| Formula | Case | Functional | VBM depth below vacuum [eV] |
|---|---|---|---|
| GaTe | sheet | PBE+D3 | 5.30 |
| thorium tritelluride (ThTe₃) | two-dimensional (2D) nanosheet | r²SCAN+SOC | 5.64 |